DFT results

| compound | symmetry | case | method | result |
|---|---|---|---|---|
| Ti2Pt2GeSi | R3m, #160 | - | GGA-PBEsol | directionally averaged hole effective mass (harmonic mean) 0.698 m_e |
| AgCuBr2 | R3m, #160 | +2.25% strain along the [0001] axis, no transverse cell relaxation | GGA-PBE | directionally averaged hole effective mass (harmonic mean) 0.518 m_e; strain-induced change in total energy 2.308 meV atom⁻¹; uniaxial stress (+ tensile, − compressive) 1.288 GPa |